Calculated properties

crystal & symmetry & system & functional & remark & result \\
\hline
NbCuSn intermetallic & No. 62 & (010) face, 3.9 Å film & HSE06 & doubtful: it includes the strain energy of another functional's geometry & surface energy σ 1.5 J m⁻² \\
Nb2Ti3C5 (niobium titanium carbide) & No. 12 & (100) face, 13.3 Å film & PET-OMAD-S (machine-learned potential) & - & surface energy σ 3.9 J m⁻² \\
AgCu2PS4 & No. 31 & - & PET-OMat-S (machine-learned potential) & - & mean atomic volume 19 Å³/atom \\
ordered In0.25Ga0.75Se0.875S0.125 & - & substitutional I impurity at the Se site (site 1 of 7) in a sheet, 1 in 14 & HSE06 & - & substitution energy 1.9 eV \\
Ba2LaRh intermetallic & No. 129 & (100) face, 10.2 Å film & r2SCAN & - & surface energy σ 0.6 J m⁻² \\
Ti2TaP (titanium tantalum phosphide) & No. 63 & - & r2SCAN+D3(BJ) & - & formation energy -0.9 eV/atom \\
kesterite Cu2ZnGeS4 & I-4 & In substituting for Ge, 1 in 4 & optB88-vdW & doubtful: it includes the strain energy of another functional's geometry & substitution energy -0.3 eV \\
Sr4Sb2O & I4mm & - & MACE-MPA-0 (machine-learned potential) & doubtful & polycrystalline shear modulus in the Voigt-Reuss-Hill approximation 26.60 GPa; Young's modulus E in the Hill approximation 65.65 GPa; C11 81.10 GPa; C12 19.91 GPa; C13 22.48 GPa; C33 78.50 GPa \\
Cu4La3O2P4 & No. 139 & (101) face, 11.8 Å film & r2SCAN+rVV10 & - & work function 4.2 eV \\
ordered Mg0.125Cd0.125Zn0.75O & No. 156 & - & WC & - & calculated largest spacing between adjacent energy levels near the Fermi level 0.852 eV; calculated HOMO-LUMO energy gap ΔE_HL 0.852 eV \\
Li4Sr3Si2N6 & C2/m & neutral Cu interstitial, 45-atom cell, from the pure elements & PET-OMat-S (machine-learned potential) & - & formation enthalpy 2.8 eV \\
CO2Zr6 & - & (10-10)-cut slab, about 15 Å thick (on the ordered crystal's own axes), with S for the outermost O & PBEsol & - & work function 3.5 eV \\